Simulation summary

We ran DFT (PBEsol) on Sr substituting for Rb in Rb2MnBr4 (I4/mmm) (1 in 8) and found that its energy of substitution is 0.08 eV.